- SrPdInGa3 [Cmcm]: DFT (r2SCAN) (remark: doubtful: the cell and its end members may not have kept one structure) enthalpy of mixing ΔH_mix from the Cmcm end members SrPdIn₄ and SrPdGa₄ 10.98 meV per atom